{"formula": "Pb₂ScNbO₆", "sg": "C2/m, No. 12", "xc": "PBEsol", "strong-absorption edge at α = 10 × 10⁴ cm⁻¹ [eV]": 3.194, "589 nm reflectivity [%]": 24.80, "index of refraction at 589 nm": 2.984, "k (589 nm)": 0.000, "index of refraction at 193 nm": 2.345, "k (193 nm)": 2.113}
{"formula": "Li₃AsO₄", "sg": "P4̄3n, No. 218", "case": "(001) in-plane biaxial strain of +3%", "xc": "HSE06", "strong-absorption edge at α = 10 × 10⁴ cm⁻¹ [eV]": 6.748, "589 nm reflectivity [%]": 5.806, "index of refraction at 589 nm": 1.635, "k (589 nm)": 0.000, "index of refraction at 193 nm": 1.982, "k (193 nm)": 0.028}